* BeHgTe2 (space group I-42d, No. 122): HSE06's gap, shifted by Allen-Heine-Cardona theory (r2SCAN) and a learned potential's expansion (of a structure that only it relaxed) 300 K electronic band gap with lattice vibrations treated in r²SCAN 1.69 eV